First-principles data

1. 5-layer stack of MoS2 in AbA BcB CbC BaB AcA stacking, bottom-up stacking notation, uppercase anions: r2SCAN+rVV10 (remark: not checked against measurements) change in average atomic-site electrostatic potential from layer 4 to layer 5 (numbered from the bottom up) -62.8 mV, charge transfer (CT) in electrons from lower layer 4 to upper layer 5 1.79 ×10¹² cm⁻²